First-principles data

When NbIrSi (space group #62) (structure optimized with r2SCAN, axes chosen so that c > a > b) is calculated with r2SCAN + Boltzmann transport with a constant mean free path (remark: this method missed its lab check; a component's sign depends on the scattering that is assumed; the bands' parts of the mean Hall coefficient nearly cancel, so unequal scattering could change even its sign), the ordinary R_H at 295 K (H ∥ a, low-field limit, negative if electron-like) is 1.51 ×10⁻¹⁰ m³/C, the ordinary R_H (B ∥ b, B → 0, 295 K) is 0.278 ×10⁻¹⁰ m³/C, the ordinary weak-field Hall coefficient at 295 K with the field along the c axis (negative for electron-like carriers) is -11.8 ×10⁻¹⁰ m³/C and the directionally averaged low-field Hall coefficient R_0 at T = 295 K is -3.33 ×10⁻¹⁰ m³/C.
When the gas-phase ion-pair formation e⁻ + MeN=CH2 → H2CN⁺ (rearranged) + CH3⁻ + e⁻ (parent molecule: N-methylmethanimine) is calculated with B2GP-PLYP-D3(BJ)//ωB97X-D3(BJ) (remark: not checked against measurements), the 0 K thermochemical threshold energy is 10.39 eV.
We ran LAK on r2SCAN geometries on silicon-doped In2O3 (Ia-3) with [Si_In] = 1.9×10²¹ cm⁻³ (6.25% of that sublattice) (neutral dopants periodically arranged on sites of symmetry -3 with 6-fold oxygen coordination, undoped lattice constants from r2SCAN, SOC omitted) (remark: not checked against measurements; another form is close in energy, and other methods may prefer it) and found that its calculated centre of gravity of the impurity band in the band gap above the top of the valence band is 0.08 eV, its calculated lowest energy of the dopant-induced band in the gap, referenced to the top of the valence band is 0.00 eV, its calculated highest energy of the in-gap dopant band relative to the VB edge is 0.14 eV, its occupancy of the in-gap impurity band is 100 %, its in-gap IB weight on Si is 0.0 % and its weight of the in-gap impurity band on the neighbors of Si is 61 %.
When one Cl2 molecule in hydrogenated amorphous silicon carbonitride (a-SiCN:H, 21 at.% H, Si46N32C26H28 cell) (site of lowest insertion energy in one supercell, nearest atom of the unperturbed glass 2.22 Å from its center, tightest contact Cl–H 2.02 Å, thermal motion neglected) is calculated with r2SCAN+rVV10 (remark: the glass is a bond-switching model; for the intact gas, which may also react with the glass; the gas is partly an ion, which semilocal DFT favours), the highest harmonic frequency of the guest (host atoms fixed) is 370 cm^-1, the 2nd largest harmonic wavenumber of the guest species with the host immobilized is 220 cm^-1, the 3rd largest harmonic wavenumber of the guest species with the host immobilized is 200 cm^-1, the harmonic vibrational frequency of the guest's 4th highest mode with the glass atoms frozen is 140 cm^-1, the harmonic vibrational frequency of the guest's 5th highest mode with the glass atoms frozen is 90 cm^-1 and the harmonic vibrational frequency of the guest's 6th highest mode with the glass atoms frozen is 70 cm^-1.
We ran r2SCAN+rVV10 on the etch step (*O)2Si(OH)2 + H2O(g) → (*O)Si(OH)3 + *OH (H2O breaking the Si-O back bond; once the site has reacted with 1 H2O) on amorphous SiO2 with 4.1 OH per nm² (at the Si that starts bonded to O at 1.61, O at 1.63, O at 1.63 and O at 1.63 Å, whose 1.63 Å bond breaks, 1.45 nm² cell) (remark: one patch of a glass that a learned potential made; one site of one small amorphous model; the surface is metastable, as it has a lower form) and found that its calculated band gap of the thin slab before the reaction step, including surface states is 6.30 eV and its calculated electronic gap of the thin slab model with surface-bound products, counting surface states is 6.37 eV.
When a Ga atom (with a share of the trapped electrons; neighbours O at 1.84, 1.89 and 1.90 Å; nearest metal In at 2.60 Å; 2.03 Å from the defect) at an O vacancy holding one H (charge -1; as H on metal; the missing O was bonded to 1 Ga and 3 Zn; nearest metals Zn at 2.0 Å, Ga at 2.0 Å, In at 2.1 Å, Zn at 2.8 Å and Ga at 2.9 Å) in amorphous InGaZnO4 cooled from the melt at 3 K/ps is calculated with r2SCAN ΔSCF (remark: not checked against measurements; a learned potential made the glass; metals trap two of the electrons, and in HSE06 such forms are almost never as stable as charge +1; without the cell's charged background, about 0.2 eV higher per unit of positive charge), the ΔBE(Ga 2p) relative to the Ga mean in the defect-free film is -0.67 eV.
We ran scalar-relativistic r2SCAN on an isolated pair of neutral Ag atoms (lowest electronic state found, the interaction energy over the bare nuclei's repulsion) (remark: not checked against measurements) and found that its ratio of the interatomic potential to the unscreened nuclear Coulomb repulsion at 0.8 Å is 0.0151, its ratio of the interatomic potential to the unscreened nuclear Coulomb repulsion at 0.9 Å is 0.0106, its ratio of the interatomic potential to the unscreened nuclear Coulomb repulsion at 1 Å is 0.00757, its ratio of the interatomic potential to the unscreened nuclear Coulomb repulsion at 1.1 Å is 0.00543, its ratio of the interatomic potential to the unscreened nuclear Coulomb repulsion at 1.2 Å is 0.00388 and its ratio of the interatomic potential to the unscreened nuclear Coulomb repulsion at 1.3 Å is 0.00275.
We ran r2SCAN with half a core hole on an O atom (of a hydroxyl; neighbours Zn at 2.02 Å (which has 4 O), Zn at 2.09 Å (5 O), In at 2.17 Å (6 O); H at 0.996 Å; 1.0 Å from the defect) at interstitial H (charge +1; as a hydroxyl; nearest metals Zn at 2.4 Å, In at 2.6 Å, Zn at 2.6 Å, Ga at 2.7 Å and In at 2.8 Å) in amorphous In-Ga-Zn oxide (In:Ga:Zn = 2:1:1) (remark: such values missed their lab check; a learned potential made the glass; includes a lasting rearrangement of the glass) and found that its O K-edge NEXAFS onset shift referenced to the same atom without the defect is 1.80 eV and its O K-edge XAS centroid shift vs. the same atom in the defect-free structure is 1.42 eV.